{"formula": "KTlTa2O6", "sg": "No. 225", "xc": "HSE06", "theoretical band gap [eV]": 1.73}
{"formula": "BaSnW2O8", "sg": "No. 4", "xc": "HSE06", "theoretical band gap [eV]": 4.04}
{"formula": "Ir6Ga2B", "sg": "No. 87", "xc": "r²SCAN+rVV10", "theoretical band gap [eV]": 0.00}
{"formula": "Hg2NbSbO6", "sg": "C2", "xc": "HSE06", "theoretical band gap [eV]": 3.15}
{"formula": "CaMgAl4C4", "sg": "P2/m", "xc": "HSE06", "theoretical band gap [eV]": 2.03}
{"formula": "Sc2CS", "sg": "P63/mmc", "xc": "r²SCAN", "theoretical band gap [eV]": 0.00}
{"formula": "SrPb2Zn3W2O12", "sg": "No. 142", "xc": "r²SCAN+U", "theoretical band gap [eV]": 2.34}
{"formula": "Ba6CoSc2Ta3O18", "sg": "No. 164", "xc": "HSE06", "theoretical band gap [eV]": 4.06}